Calculated properties

compound; symmetry; case; theory; result
Mg2CdHgTe4; I-4; +1.5% biaxial strain in the (001) plane; TASK; hole mass (harmonic mean over directions) 0.430 m_e
hexagonal SnSSe; P63mc, no. 186; +2% biaxial strain in the (0001) plane; rev-vdW-DF2; lowest optical phonon at the zone centre (negative if imaginary) 24.69 cm⁻¹